First-principles data

Q: What does B3LYP give for a neutral interstitial lithium atom in IrRbPoO₆ in P312, trigonal (supercell size: 27 atoms)?
A: The net spin moment of the cell is 5 μB and the largest spin moment on one atom is 0.939 μB.

Q: What does vdW-DF3-opt2 give for Ag₃AuSc₂ in P4mm, tetragonal?
A: The density of states within about 0.4 eV of the Fermi level is 0.413 states/eV per atom.

Q: What does LDA give for a chlorine-for-tellurium substitution (site 2 of 2) in Y₈As₃Te₄S in R3̄m, rhombohedral (with 25% chlorine)?
A: The density of states within about 0.4 eV of the Fermi level is 0.422 states/eV per atom.

Task: estimate the LDA result for a neutral aluminum self-interstitial in Al₄Y₄O₁₁ in Pm, monoclinic (supercell size: 38 atoms).
Answer: net spin moment of the cell 1 μB and largest spin moment on one atom 0.274 μB

Q: What does GAM give for a mercury-for-gallium substitution in GaAuSc in P6̄m2, hexagonal (1 out of 12) (remark: doubtful: it includes the strain energy of another functional's geometry)?
A: The substitution energy is 1.4 eV.

Task: estimate the r²SCAN result for the (100) surface of UIr2Ge2 in P4/nmm (4.1 Å film) (remark: not the ground state; doubtful).
Answer: work function 3.8 eV

Task: estimate the r²SCAN result for MoTiSr₂O₆ in P4/mmm, tetragonal.
Answer: volume 12 Å³ per atom

Q: What does evGW@r2SCAN give for an antimony-for-phosphorus substitution (next to 1 B) in Al₂BP₂As in P3m1, trigonal (1 out of 18)?
A: The computed widest gap near the Fermi level is 1.864 eV and the computed gap between filled and empty levels is 1.864 eV.

Task: estimate the LDA result for P substituting for N (site 1 of 4) in Sr2TaN3 in C2/c (1 in 12) (remark: doubtful: it includes the strain energy of another functional's geometry).
Answer: substitution energy 1.8 eV

Task: estimate the WC result for Hf2Ni2AlAs in I-42d (remark: doubtful: it includes the strain energy of another functional's geometry).
Answer: energy of formation -0.7 eV per atom

Task: estimate the r²SCAN result for the (101̄1) facet of Cd₂BaLi₂Ge₂ in R3̄m, rhombohedral (11.7 Å thin film).
Answer: surface energy 0.7 J/m²

Q: What does PBEsol give for a chlorine-for-sulfur substitution in a sheet of YSI (1 out of 12)?
A: The substitution energy is 0.8 eV.

Task: estimate the PBEsol result for HfZr3Ir2Ga6 in R3m.
Answer: density of states within about 0.4 eV of the Fermi level 0.657 states/eV per atom and energy of mixing from Hf2IrGa3 and Zr2IrGa3 in the R-3m structure 0.311 meV/atom

Q: What does PBEsol give for Lu₂ScLaS₆ in Pmn2₁, orthorhombic (remark: doubtful)?
A: The mean electron mass is 1.79 electron masses.

Q: What does HSE06 give for the (001) surface of Hf2Zn3 in Cmcm (6.3 Å film)?
A: The computed band gap is 0.0 eV.

Q: What does HISS give for the (100) facet of Y₃Ge₂ in P4/mbm, tetragonal (11.3 Å thin film) (remark: doubtful: it includes the strain energy of another functional's geometry)?
A: The surface energy is 1.3 J/m².

Task: estimate the HSE06 result for the (100) facet of ZnPd₆Si in I4/mmm, tetragonal (8.1 Å thin film).
Answer: computed band gap 0.0 eV

Q: What does PBEsol give for a copper-for-zinc substitution (site 2 of 3) in Sn₃AlZn₄Ba₂ in C222, orthorhombic (1 out of 12)?
A: The substitution energy is 0.3 eV.

Task: estimate the rev-vdW-DF2 result for ZnIr₆Ti₅ in C2/m, monoclinic.
Answer: density of states within about 0.4 eV of the Fermi level 0.678 states/eV per atom

Task: estimate the PET-OMAD-S (machine-learned potential) result for a neutral germanium vacancy defect (site 3 of 4) in Ge₇Si in P4̄m2, tetragonal (32-atom supercell, Si-rich conditions).
Answer: defect formation energy 2.2 eV

Task: estimate the rev-vdW-DF2 result for the (100) facet of VNb₂Si₂ in P4/mbm, tetragonal (13.0 Å thin film).
Answer: work function 4.5 eV

Task: estimate the PBEsol result for Hg₂SeTe in P4̄m2, tetragonal.
Answer: computed gap between filled and empty levels 0.000 eV

Task: estimate the EV93 result for the (001) surface of Ti2TaW2Mo4 in C2/m (13.4 Å film).
Answer: work function 4.0 eV

Task: estimate the HSE06 result for CsBC₄N₄ in C2/c, monoclinic (remark: doubtful: the cell isn't fully relaxed).
Answer: computed widest gap near the Fermi level 8.155 eV and computed gap between filled and empty levels 8.155 eV